Simulation summary

Calculations on Pb3SnTe4(110) in P4/mmm (Pb3SnTe4 termination above Pb3SnTe4) with r²SCAN+rVV10 yield an outer atoms move out from slab middle (Pb) of -0.14 Å and an outer atoms move out from slab middle (Sn) of -0.24 Å.
Calculations on Ca2FeSbO6(010) in P21/c (2 O termination above Ca) with r²SCAN+U yield an outer atoms move out from slab middle (O) of -0.19 Å.
Calculations on rutile-type NiF2(101) (F termination above Ni) with r²SCAN+U yield an outer atoms move out from slab middle (F) of -0.06 Å.
With r²SCAN+rVV10, we obtain for Pb6S5(10-1) in C2/m (Pb6S5 termination above Pb6S5) an outer atoms move out from slab middle (Pb) of -0.20 Å.
Calculations on beta-NaFeO2-type ZnGeN2(010) (N termination above ZnGe) with DFT-r2SCAN yield an outer atoms move out from slab middle (N) of 0.07 Å.
Calculations on the (0001) surface of BiScWO6 in P-31c (ending in half a plane of Bi over 3 O) with DFT-r2SCAN yield an outer atoms move out from slab middle (Bi) of -0.36 Å.
With DFT-r2SCAN, we obtain for Sc6IrTe2(10-10) in P-62m (Sc termination above Te) an outer atoms move out from slab middle (Sc) of -0.25 Å.
Calculations on the (100) surface of SmPt4In in F-43m (ending in half a plane of Sm over 2 Pt) with DFT-r2SCAN yield an outer atoms move out from slab middle (Sm) of -0.40 Å.
With DFT-r2SCAN, we obtain for Ba3Si6O12N2(10-10) in P-3 (Si termination above O) an outer atoms move out from slab middle (Si) of -0.43 Å.
Calculations on primitive tetragonal YRh4B4(101) (B termination above a half-occupied layer of Y and Rh) with DFT-r2SCAN yield an outer atoms move out from slab middle (B) of -0.36 Å.
With DFT-r2SCAN, we obtain for Pb2UTeO8(010) in P21/c (O termination above Pb) an outer atoms move out from slab middle (O) of -0.08 Å.
With DFT-r2SCAN, we obtain for YAuGe(10-10) in P63mc (a half-occupied layer of Y termination above AuGe) an outer atoms move out from slab middle (Y) of -0.43 Å.
Calculations on the (111) surface of SrCu3O4 in Cmmm (ending in O over Cu, O and SrCu) with DFT-r2SCAN yield an outer atoms move out from slab middle (O) of -0.30 Å.
With DFT-r2SCAN, we obtain for K2TeOF4(010) in Cmcm (K termination above TeF4) an outer atoms move out from slab middle (K) of -0.17 Å.
Calculations on a (001) slab of hausmannite (Mn3O4) (a half-occupied layer of Mn termination above Mn2O4) with r²SCAN+U yield an outer atoms move out from slab middle (Mn) of -0.90 Å.
With DFT-r2SCAN, we obtain for V7Ge(110) in Pm-3 (a half-occupied layer of V termination above 2 V and VGe) an outer atoms move out from slab middle (V) of -0.17 Å.
Calculations on Pd2Sb(130) in Cmc21 (Pd termination above Sb, Sb, Pd and Pd) with DFT-r2SCAN yield an outer atoms move out from slab middle (Pd) of -0.42 Å.
Calculations on SrPtZn(100) in Pnma (Sr termination above Zn) with DFT-r2SCAN yield an outer atoms move out from slab middle (Sr) of -0.13 Å.
With r²SCAN+rVV10, we obtain for In2ZrF6(110) in C2/m (In termination above F) an outer atoms move out from slab middle (In) of -0.43 Å.
With DFT-r2SCAN, we obtain for Cu2HfTe3(40-1) in C2/m (Te termination above Cu) an outer atoms move out from slab middle (Te) of 0.04 Å.
With DFT-r2SCAN, we obtain for 3R-LaCuO2(02-21) (a half-occupied layer of La termination above O) an outer atoms move out from slab middle (La) of -0.20 Å.
With DFT-r2SCAN, we obtain for EuPd2Si2(001) in I4/mmm (a half-occupied layer of Eu termination above Si) an outer atoms move out from slab middle (Eu) of -0.15 Å.
With r²SCAN+U, we obtain for the (021) surface of Ba3MnSb2O9 in C2/c (ending in BaO over half a plane of Mn and Ba2O6) an outer atoms move out from slab middle (O) of 0.06 Å and an outer atoms move out from slab middle (Ba) of -0.27 Å.
With r²SCAN+rVV10, we obtain for Cs2MgCl4(101) in Pnma (2 Cl termination above Cs and Cl) an outer atoms move out from slab middle (Cl) of -0.04 Å.